vacant O site in amorphous In–Ga–Zn oxide (In:Ga:Zn = 10:1:1), averaged over O sites with 3 In + 1 Zn neighbours
functional: r2SCAN meta-GGA
remark: a learned potential made the glass; not checked against measurements
energy relative to the average O site (charge +2): 0.07 eV

bare monoclinic HfO2(-111), ordered monolayer of the carboxylic acid C12H24O3 (R-COOH → RCOO* + H*, R = 11-hydroxyundecyl, H* on a surface anion), 2.29 molecules per nm², 1 per cell
functional: rev-vdW-DF2
remark: this kind of calculation missed its lab check; such tilts were far too large
tilt of the tails from the surface normal: 68 degrees

CCHCHCCCHCC adsorbed on Ir(211)
functional: RPBE//rev-vdW-DF2
remark: the same calculation in rev-vdW-DF2 missed its lab check
formation energy (against CH4(g) and H2(g)): 11.24 eV

β-Ga2O3 in C2/m, vacancy of O, in its lowest form at each charge
functional: r2SCAN meta-GGA
remark: its two charges lie on unlike sites or axes; not checked against measurements
transition level above valence band (+2/0): 1.80 eV
pressure coefficient of the transition level's height above the valence band (+2/0): -23 meV/GPa
pressure coefficient of the transition level's depth below the conduction band (+2/0): 68 meV/GPa

hydroxylated monoclinic ZrO2(-111), with 4.5 bridging OH per nm², band of the bend of OH bonded to two Zr (the 4th highest in wavenumber of 4 such; one mode per cell) at the reacting site after the step O-H* + MoO2Cl2 → O-MoO2Cl* + HCl, 1.3 nm² cell
functional: DFT (PBEsol)
remark: not checked against measurements; the product may have lower forms; rough, from few k-points
infrared intensity (per cell, summed over both in-plane directions): 63 km/mol

face-centred cubic iridium (111) surface beneath a thin melt-quenched ruthenium layer, 31×10¹⁸ atoms/m² layer, arithmetic mean of 2 samples, lateral supercell area 102 Å²
functional: LAK + Boltzmann transport
remark: the same calculation in r2SCAN missed its lab check; a learned potential made the layer; so thin a layer can crystallize, which makes the result depend on the cell
diffuseness 1 - p of electron scattering (share of drift momentum lost, 0 if specular): 0.470
added resistivity times thickness per surface of a thick film: 2.78 μΩ cm nm

O adatom on the Ru(10-15) surface with an initial O areal density of 8.9 nm⁻², 1.35 nm² surface supercell
functional: rev-vdW-DF2
remark: this method missed its lab check on clean surfaces; the layer rearranges into a higher form than its reference, and a lower one may exist; the search may have missed a lower arrangement of the layer
formation energy (against H2O(g) and H2(g)): 0.57 eV
change in adsorption energy from the clean surface (positive if weaker): 1.35 eV

gas-phase dissociative ionization e⁻ + Sn(NMe2)4 → Sn(NMe2)3⁺ + NMe2 + 2 e⁻
functional: PBE0-D3(BJ)//ωB97X-D3(BJ)
remark: not checked against measurements
thermochemical threshold energy at 0 K: 8.50 eV

zircon-type ZrSiO4, P replacing Zr (P_Zr)
functional: DD-RSH-CAM
distance from the P atom to its nearest neighbour, O (charge -3): 1.74 Å
displacement of the P atom from the lattice site (charge -3): 0.59 Å

a-InGaZnO4 cooled at a rate of 270 × 10¹² K/s, Zn atom (bonded to 4 O; 3.11 Å from the defect) at an O vacancy holding two H (charge +2; as one H on metal and a hydroxyl; the missing O was bonded to 2 In and 2 Zn; nearest metals Zn at 1.7 Å, Zn at 1.9 Å, In at 2.9 Å, In at 3.4 Å and Ga at 3.5 Å)
functional: r2SCAN meta-GGA
remark: such values missed their lab check; a learned potential made the glass; includes a lasting rearrangement of the glass
quadrupole coupling C_Q of ⁶⁷Zn: 32.1 MHz
field-gradient asymmetry η: 0.21

CH3C(CH)OH adsorbed on Cu(111)
functional: r²SCAN+rVV10//rev-vdW-DF2
remark: the same calculation in rev-vdW-DF2 missed its lab check
formation energy (against CH4(g), H2O(g) and H2(g)): 3.57 eV

Ta2N in P-31m, no. 162, Ni diffusion by exchange with a vacancy, substitutional on the Ta site, paired with V_Ta
functional: optB86b-vdW on r²SCAN geometries
remark: not checked against measurements; activation energies built on it missed their lab check
migration barrier (within the (001) plane): 3.12 eV
upper bound on the migration barrier (in all three dimensions): 3.22 eV

bulk LaCl3 in P63/m, etch reaction LaCl3(s) + 2 CH4(g) → LaCl(CH3)2(g) + 2 HCl(g)
functional: HSE06-D3(BJ)//r²SCAN+rVV10
remark: only r2SCAN+rVV10 has a lab check's verdict
overall reaction energy per atom removed: 9.11 eV

L12 Rh3Ta in Pm-3m, no. 221
functional: DFT (PBEsol)
remark: not checked against measurements
squared Drude plasma energy: 31.5 eV²

Al(CH3CH(CH2)CH3)F* → Al(CH3CH(CH2)CH3)* + F* on the Al/Ni-terminated NiAl(110) surface
functional: r²SCAN+rVV10//rev-vdW-DF2
remark: this method puts whole depositions too far uphill
reaction energy (each species adsorbed separately): 0.86 eV

graphite cut parallel to the (0001) plane, one impact of a neutral 14 eV Ar atom, approach at 60° from perpendicular, extrapolated incoming path passing two first-layer C atoms at 1.79 and 1.37 Å, target temperature 0 K
functional: RPBE molecular dynamics
remark: not checked against measurements; the slab relaxed to another structure in this functional; one trajectory, not a mean
number of the slab's bonds left broken: 0.00

HfZrO4 in Pc, Au on Hf's site, polar orthorhombic phase, Hf and Zr in alternate (001) planes, charge -1
functional: r2SCAN meta-GGA
remark: such values missed their lab check, which had only other elements; the frozen core may make Hf's shifts 10 to 20% too large
initial-state Hf 4f binding-energy shift from the perfect crystal (one atom 3.6 Å from the defect's centre, the lower in value of 2 sorts there): -0.22 eV
initial-state Hf 4f binding-energy shift from the perfect crystal (one atom 3.6 Å from the defect's centre, the higher in value of 2 sorts there): 0.00 eV
initial-state Hf 4f binding-energy shift from the perfect crystal (one atom 3.7 Å from the defect's centre): -0.32 eV
initial-state Hf 4f binding-energy shift from the perfect crystal (one atom 4.8 Å from the defect's centre): -0.08 eV

aqueous cleavage of the Si-O bond of Si(OH)3-OB(OH)3⁻ (a cluster model of borosilicate glass) by F⁻, with 3 extra explicit water molecules and 1 M etchant, via an associative route
functional: LC-ωPBE-D3(BJ)/SMD//B3LYP-D4
remark: this method missed its lab check; the change with temperature is unreliable; continuum solvation is poor at so high a charge
log10 of the Eyring rate per bond in s⁻¹ (80 °C, 1 mol/L of etchant): -2.6

AlSb in F-43m, no. 216, Be replacing Al (Be_Al), -1 charge state, 1 × 10²⁰ defects per cm³, excluding phonon scattering by free carriers
functional: PBEsol (partly with r²SCAN force constants) + T-matrix and Boltzmann transport
remark: the same calculation in r2SCAN missed its lab check on dopants that give free carriers; the defect's scattering is probably a little low
reduction of the lattice thermal conductivity at 300 K: 16 %
added thermal resistivity at 300 K: 4.7 m K/kW

one oxygen atom introduced into the amorphous W36Si14N50 structure, in one cell, at the most stable site, with nearby atoms Si 1.63, W 2.02, W 2.21 Å away
functional: r2SCAN meta-GGA
remark: a learned potential made the glass
vibrational frequency of O in the fixed host (lowest of three modes): 340 cm⁻¹
vibrational frequency of O in the fixed host (middle of three modes): 473 cm⁻¹
vibrational frequency of O in the fixed host (highest of three modes): 818 cm⁻¹

*Mo(C6H6) → *Mo + *C6H6 on Mo(111)
functional: RPBE//rev-vdW-DF2
remark: the saddle has no imaginary mode on a rigid slab; an earlier saddle may be higher
activation barrier from the adsorbed reactant: 1.34 eV

borophosphosilicate glass with three B and two P to 14 Si (modelled as Si28B6P4O75), one Xe atom
functional: transition-state theory on rev-vdW-DF2 on r²SCAN+rVV10 geometries
remark: not checked against measurements; the glass is a bond-switching model; uncertain by an order of magnitude or more; a real film may be far more permeable; in some cells a lower path may be missing, or counted from a lower form of the glass
log10 of the permeability in mol/(m s Pa) (dilute gas, 25 °C, median over 5 cells): -54.2
log10 of the permeability in mol/(m s Pa) (dilute gas, 200 °C, median over 5 cells): -39.5
log10 of the permeability in mol/(m s Pa) (dilute gas, 400 °C, median over 5 cells): -32.1
log10 of the permeability in mol/(m s Pa) (dilute gas, 900 °C, median over 5 cells): -24.5

zinc blende AlN with O on 6.25% of the anion sites and compensating vacancies on 2.08% of the cation sites, stress-free, Al47N45O3 cell
functional: r²SCAN+rVV10
effective coordination number of Al: 4.0
mean bond length of Al: 1.884 Å
effective coordination number of N: 4.0
mean bond length of N: 1.887 Å
effective coordination number of O: 3.0
mean bond length of O: 1.819 Å

amorphous Si3N4 with 4.3×10¹⁴ cm⁻² NH2 and 4.3×10¹⁴ cm⁻² NH, reaction Mo(CO)6 → MoC6O6(NH2)* (in which the surface's Si-N bond parts, with what it took from the surface in brackets) at a full inhibitor layer of pivalic acid (bound by tBuCOOH + NH2* → C5H9O2* + NH3; 3.4 per nm²), 1.16 nm² periodic slab, gas held at 10 Pa
functional: transition-state theory on optB88-vdW//r²SCAN+rVV10
remark: not checked against measurements; from a constrained structure, not a true saddle; its edge-sharing tetrahedra may be unusually reactive; one patch of a glass that a learned potential made; the slab has a lower form; with estimated vibrations
log10 of the rate constant of the reaction from the adsorbed state in s⁻¹ (250 °C): -38.4

gas-phase dissociative electron attachment e⁻ + SiCpH2 → SiH2 + Cp⁻
functional: PBE0-D3(BJ)//ωB97X-D3(BJ)
remark: not checked against measurements
thermochemical threshold energy at 0 K: 0.48 eV

a shorted capacitor of wurtzite Al0.67Sc0.33N (0001) on Pt(111) and under Ti-ended TiN(111), 8 cation planes thick, ordered alloy with zigzag chains of the rarer cation, fcc Pt and rock-salt TiN strained to fit the film, abrupt single-domain model, polarized away from the top interface, planes counted from the interface that the polarization points away from
functional: r²SCAN+rVV10
remark: not checked against measurements; the top electrode is strained by up to 5.6%
out-of-plane polar cation-anion offset in cation plane 1: 0.64 Å
out-of-plane polar cation-anion offset in cation plane 2: 0.54 Å
out-of-plane polar cation-anion offset in cation plane 3: 0.54 Å
out-of-plane polar cation-anion offset in cation plane 4: 0.55 Å
out-of-plane polar cation-anion offset in cation plane 5: 0.55 Å
out-of-plane polar cation-anion offset in cation plane 6: 0.54 Å

CO on alpha-cristobalite SiO2(101) bearing 4.9 surface Si-CH3 groups per nm², not dissociated, surface concentration 0.61E14 cm-2
functional: r²SCAN+rVV10
remark: at best metastable, as a reacted form is lower in r2SCAN+rVV10
shortest nonbonded distance from adsorbate C to surface O: 3.21 Å
largest change in C-O bond length on adsorption: 0.000 Å

2H-WSe2 (P63/mmc) with 12.5% of the W atoms replaced by Ta (2.0×10²¹ cm⁻³), layered bulk, neutral dopants in a periodic supercell, undoped r2SCAN+rVV10 lattice parameters, without SOC
functional: HSE06 on r²SCAN+rVV10 geometries
remark: this method missed its lab check; the sampled k-points may miss some valleys
optical effective mass (undoped host with as many holes in jellium): 0.798 m_e
unscreened plasma energy (undoped host with as many holes in jellium): 1.87 eV

Nb in Im-3m, Re on Nb's site at the coherent twin boundary on (112), after sliding sideways from the ideal structure
functional: PBEsol on r²SCAN geometries
remark: not checked against measurements
segregation energy (on the site nearest the fault plane, negative if bound): 0.237 eV
segregation energy (on the lowest site near the fault, negative if bound): 0.064 eV

Pd_4 on single-layer MoS2, energetically best arrangement flat on the substrate
functional: r²SCAN+rVV10
shortest Pd-Pd distance within the cluster: 2.85 Å
shortest distance to a surface S atom: 2.25 Å
net Bader charge on the cluster: 0.55 e
net Hirshfeld spin moment on the cluster: 0.0 μB
adhesion energy against the free cluster frozen in this shape (positive if bound): 6.49 eV

krypton–mercury neutral-atom pair in isolation, lowest state found, impact parameter b = 0, vs. E_cm
functional: scalar-relativistic Hartree-Fock
remark: not checked against measurements
distance of closest approach (at 1000 eV): 0.714 Å
distance of closest approach (at 3000 eV): 0.520 Å

surface reaction CH3CH(CH3)O_ads → CH3C(CH3)O_ads + H_ads on TiN(100), N/Ti termination
functional: harmonic transition-state theory on RPBE//rev-vdW-DF2
log10 of the forward rate constant in s⁻¹ (200 °C): -2.5
log10 of the forward rate constant in s⁻¹ (300 °C): 0.2
log10 of the forward rate constant in s⁻¹ (400 °C): 2.1
log10 of the backward rate constant in s⁻¹ (300 °C, per site at unit coverages): 13.1